With r2SCAN+D3(BJ), we obtain for trigonal Hf1 S5 Se1 Ti2 (P3m1) (remark: without LO-TO splitting) a highest Γ-point phonon frequency of 372 cm^-1.
With DFT-r2SCAN, we obtain for MgHg2Zn2Te5 (R3m) (remark: without LO-TO splitting) a highest Γ-point phonon frequency of 273 cm^-1.
Calculations on rhombohedral Cd5 S4 Se1 (R3m) with DFT-r2SCAN (remark: without LO-TO splitting) yield a highest Γ-point phonon frequency of 294 cm^-1.
With DFT-r2SCAN, we obtain for spinel CuGa2O4 (Fd-3m) (remark: without LO-TO splitting) a highest Γ-point phonon frequency of 683 cm^-1.
Calculations on TaTi5C3 (R3) with DFT-PBEsol (remark: without LO-TO splitting) yield a highest Γ-point phonon frequency of 680 cm^-1.
With DFT-r2SCAN, we obtain for Ca2SnGeSe4 (P2/m) (-1.5% biaxial strain in the (001) plane) (remark: without LO-TO splitting) a highest Γ-point phonon frequency of 225 cm^-1.
Calculations on orthorhombic Ga2 In1 P2 Sb1 (Imm2) (-1.5% uniaxial strain along [010]) with PET-OMAD-S (machine-learned potential) (remark: without LO-TO splitting) yield a highest Γ-point phonon frequency of 331 cm^-1.
Calculations on InGa5TlSb7 (R3m) with DFT-r2SCAN (remark: without LO-TO splitting) yield a highest Γ-point phonon frequency of 216 cm^-1.
Calculations on cubic C1 Mn3 Zn1 (Pm-3m) (+2.4% biaxial strain in the (110) plane) with DFT-r2SCAN (remark: without LO-TO splitting) yield a highest Γ-point phonon frequency of 656 cm^-1.
Calculations on rhombohedral Cr1 Mn3 Mo2 (R-3m) with DFT-HSE06 (remark: without LO-TO splitting) yield a highest Γ-point phonon frequency of 298 cm^-1.
Calculations on rhombohedral Cs1 K2 P2 Rb1 Zn1 (R3m) with DFT-PBEsol (remark: without LO-TO splitting) yield a highest Γ-point phonon frequency of 413 cm^-1.
With rVV10, we obtain for monoclinic Hf2 Pt1 S1 Se3 Te2 (Cm) (+2% biaxial strain in the (001) plane) (remark: without LO-TO splitting) a highest Γ-point phonon frequency of 333 cm^-1.
With PET-OMAD-S (machine-learned potential), we obtain for rhombohedral Cd4 Mg1 Se5 (R3m) (+2.4% biaxial strain in the (0001) plane, other dimensions held) (remark: without LO-TO splitting) a highest Γ-point phonon frequency of 274 cm^-1.
Calculations on monoclinic Au1 Cu1 K2 S2 (C2/m) with DFT-r2SCAN (remark: without LO-TO splitting) yield a highest Γ-point phonon frequency of 398 cm^-1.
With DFT-HSE06, we obtain for Nb3Rh (Pm-3n) (-0.5% uniaxial strain along [110]) (remark: without LO-TO splitting) a highest Γ-point phonon frequency of 328 cm^-1.
With HSE06+D3, we obtain for Ti3SeO5 (P31m) (remark: without LO-TO splitting) a highest Γ-point phonon frequency of 653 cm^-1.